First-principles data

We ran HSE06+D3 on AsS2 [#12] (+2% [010] uniaxial strain, lateral dimensions fixed) and found that its mean distance to the nearest neighbour is 2.160 Å, its shortest distance from S to its first shell of neighbours is 2.051 Å and its longest distance from S to its first shell of neighbours is 2.214 Å.

We ran DFT-r2SCAN on Hf3Zr2N4 [#12] (+2.4% (001) biaxial strain, out-of-plane dimension fixed) and found that its mean distance to the nearest neighbour is 2.242 Å, its shortest distance from N to its first shell of neighbours is 2.208 Å and its longest distance from N to its first shell of neighbours is 2.395 Å.

When VSe [#194] (+2% (0001) biaxial strain, out-of-plane dimension fixed) is calculated with DFT-r2SCAN (remark: not the ground state), the mean distance to the nearest neighbour is 2.717 Å, the shortest distance from V to its first shell of neighbours is 2.717 Å and the longest distance from V to its first shell of neighbours is 3.099 Å.

We ran DFT-PBEsol on Pt4CoNi [#129] (shear strain of +3% between the [110] and [001] directions) and found that its mean distance to the nearest neighbour is 2.563 Å, its shortest distance from Pt to its first shell of neighbours is 2.555 Å and its longest distance from Pt to its first shell of neighbours is 2.894 Å.